Calculated properties

| Compound | Case | Method | Remark | Zinc-67 quadrupolar coupling C_Q [MHz] |
|---|---|---|---|---|
| amorphous InGaZnO4 | Zn atom (bonded to 4 O at 1.91 to 2.17 Å), defect-free, quenched sample 4 | LAK on r2SCAN geometries | such values missed their lab check; a learned potential made the glass; the sign means little, as η is near 1 | -19.4 |